First-principles data

w-CoO(0001) with a bridging OH density of 5.7 × 10¹⁴ cm⁻² (Co native oxide model), tricarbonyl(trimethylenemethane)ruthenium adsorbed on a full inhibitor layer of ethanol (bound by EtOH + OH* → C2H5O* + H2O; 5.7 per nm²), 1.40 nm² cell by optB88-vdW//r2SCAN+rVV10 (remark: not checked against measurements; this method nearly closes the oxide's gap) => E_ads of the molecule (negative = bound) -0.50 eV